According to vdW-DF2, Sn4Se5S3 [Cm, monoclinic] has a hole effective mass mh* harmonically averaged over directions of 0.720 mₑ.
According to vdW-DF-C09, Sn3S4Se2 [C2/m, monoclinic] has a hole effective mass mh* harmonically averaged over directions of 0.569 mₑ.
At the GGA-PBE level, WMoZr2O10 [Cm, monoclinic] shows a hole effective mass mh* harmonically averaged over directions of 1.858 mₑ.
At the PW91 level, a sheet of CdI2-type MgI2 [P-3m1] (2 layers) shows a hole effective mass mh* harmonically averaged over directions of 0.698 mₑ.
At the LAK level, SrCaPbSnO6 [Cm] shows a hole effective mass mh* harmonically averaged over directions of 1.691 mₑ.
According to SCAN, AlYSc2N4 [Pmmm, orthorhombic] has a hole effective mass mh* harmonically averaged over directions of 0.391 mₑ.
At the rev-vdW-DF2 level, AlSe [C2/m, monoclinic] shows a hole effective mass mh* harmonically averaged over directions of 0.407 mₑ.
According to GGA-PBEsol, SnCa4Sr4Ge3 [Pm, monoclinic] has a hole effective mass mh* harmonically averaged over directions of 0.370 mₑ and a mixing energy relative to SrCaSn and SrCaGe in the Pnma structure of 5.320 meV/atom.
At the GGA-PBE level, PbSrS2O6 [Pm, monoclinic] shows a hole effective mass mh* harmonically averaged over directions of 1.576 mₑ, a G_Hill of 23.27 GPa, a modulus of elasticity (Hill average) of 60.67 GPa, a maximum phonon frequency at Γ (simulation cell) of 899.2 cm⁻¹, a mixing energy relative to PbSO3 and SrSO3 in the P21/m structure of 0.398 meV/atom and a Poisson's ratio (Hill) of 0.303.
According to GGA-PBEsol, SnGeSi4O12 [C2, monoclinic] has a hole effective mass mh* harmonically averaged over directions of 3.140 mₑ and a mixing energy relative to GeSi2O6 and SnSi2O6 in the C2 structure of 2.958 meV/atom.
According to GGA-PBEsol, Zn2RbCsBr6 [P-6m2, hexagonal] (remark: doubtful) has a hole effective mass mh* harmonically averaged over directions of 0.996 mₑ.
At the GGA-PBE level, MgTaVO6 [Amm2] (remark: doubtful: the cell isn't fully relaxed) shows a hole effective mass mh* harmonically averaged over directions of 3.695 mₑ and a mixing energy relative to MgV2O6 and MgTa2O6 in the Amm2 structure of 10.31 meV/atom.